low-density amorphous structure of InGaZnO4 at 4.75 grams per cubic centimetre, O atom (bonded to 1 In and 2 Zn at 1.89 to 2.03 Å), defect-free, melt-quenched sample 8
functional: r²SCAN
remark: such values missed their lab check; a learned potential made the glass
electric quadrupole coupling constant C_Q of the O-17 nucleus: 4.97 MHz
asymmetry parameter η of the electric field gradient tensor: 0.29